Computed values

When CsPbBrCl2 perovskite (space group P4/mmm, no. 123) is calculated with HSE03 (remark: doubtful: it includes the strain energy of another functional's geometry), the enthalpy of mixing ΔH_mix from the Pm-3m end members CsPbBr3 and CsPbCl3 is 2.073 meV per atom. When ordered CsPbBr0.5Cl2.5 (space group I4/mmm, no. 139) is calculated with PBE+D3(BJ) (remark: doubtful: it includes the strain energy of another functional's geometry), the enthalpy of mixing ΔH_mix from the Pm-3m end members CsPbBr3 and CsPbCl3 is 1.756 meV per atom. We ran HSE03 on Br2 Cl1 Cs1 Pb1 (space group P4/mmm, no. 123) (remark: doubtful: it includes the strain energy of another functional's geometry) and found that its enthalpy of mixing ΔH_mix from the Pm-3m end members CsPbBr3 and CsPbCl3 is 1.526 meV per atom. We ran PET-OMAD-S+D3(BJ) (machine-learned potential) on ordered CsPbBr1.5Cl1.5 (space group Fmmm, no. 69) (remark: doubtful: the cell and its end members may not have kept one structure) and found that its enthalpy of mixing ΔH_mix from the Pm-3m end members CsPbBr3 and CsPbCl3 is 1.428 meV per atom.